Formula, Case, Theory, Remark, Result
initially clean AlN(10-10) with 2.2 adsorbed HBr molecules per nm², lateral cell area of 0.93 nm², r2SCAN+rVV10, from a provisional projection, "mean ICOHP in the starting surface of the nitrogen–aluminum back bonds that remain intact, surface N subsequently bonded to 1 added H -6.81 eV; mean ICOHP of the intact N–Al back bonds after modification, for surface N bonded to 1 added H -5.52 eV"
an O vacancy with added S near the interface of amorphous HfO2 on amorphous In3GaZn2O8, 0.5 Å into the amorphous In3GaZn2O8 from interface 1, TASK, one site in one model; one charge is only metastable; the glass itself may hold the carrier; includes a wider rearrangement of the stack; the same calculation in HSE06 missed its lab check, thermodynamic charge-state transition energy (+3/+2) measured from the valence band top of amorphous In3GaZn2O8 -0.68 eV